r²SCAN on r²SCAN+rVV10 geometries gives a surface Si atom (bonded to 4 N; 0.6 Å below the adsorbate-free surface's top heavy atom) beside reacted NF3 (split into N (on N) and 3 × F (on Si)) on clean β-Si$_3$N$_4$(0001) surface (adsorbed at a surface density of 0.67 × 10¹⁴ per cm²) (remark: the surface is metastable, as it has a lower form; other products may be lower) a ground-state partial charge on Si from Bader analysis of 2.95 e and a final-state Bader charge of Si, including the core-hole charge of 2.61 e.
PBE0-D3(BJ)//ωB97X-D3(BJ) predicts that the gas-phase reaction of Rh(C$_2$H$_4$)(acac) with CH$_3$OH to give RhH(C$_2$H$_4$)(CH$_3$O)(acac) (acac: acetylacetonate) (remark: the same calculation in ωB97M-V missed its lab check on transition metals' reaction enthalpies) has a molar reaction enthalpy Δ$_r$H at T = 298 K of -31.8 kJ mol⁻¹.
hybrid DFT (HSE06) predicts that Ag replacing Sn in rutile O$_2$Sn in P4$_2$/mnm (charge 0, spin 1/2, about C2h symmetry, nucleus: Sn with 6 O at 2.02 to 2.07 Å, 3.74 Å from the atom with the most spin, mean of 2 alike) (remark: the isotropic part lacks core polarization) has an isotropic ¹¹⁹Sn hyperfine coupling constant A$_{iso}$ of 84.2 MHz and an anisotropic ¹¹⁹Sn hyperfine coupling constant b (A∥ = a + 2b) of -4.25 MHz.
ωB97X-D3(BJ) gives the gas-phase complex formed between Si(OCH$_3$)$_3$(CH$_2$CH$_2$CH$_3$) and cyclic NHSiH$_2$NHSiH$_2$ before they react to yield Si(OCH$_3$)$_2$(CH$_2$CH$_2$CH$_3$)(NHSiH$_2$NHSiH$_2$OCH$_3$) (singlet; second reactant: a molecular model of a silazane ring of two Si; surface modeled: silicon nitride) a silicon–oxygen distance for the bond that the reaction cleaves of 1.64 Å, a Mayer bond index of the Si-O bond that the reaction cleaves of 1.13, a silicon–nitrogen distance for the bond that the reaction cleaves of 1.73 Å, a Mayer bond index of the Si-N bond that the reaction cleaves of 1.04, a Si–N separation for the bond created by the reaction of 3.42 Å and a Mayer bond index of the Si-N bond that the reaction creates of 0.03.